| Compound | Symmetry | Theory | Magnetic moment per atom [μB/atom] |
|---|---|---|---|
| La3S6Sc | Pnnm | hybrid DFT (HSE06) | 0.00 |
| Fe3SiV2 | I41/amd | DFT (r2SCAN) | 0.97 |
| Sr12Al14O33 | P1 | r2SCAN0 | 0.00 |
| cesium tetraiodozincate (Cs2ZnI4) | Pnma | DFT (r2SCAN) | 0.00 |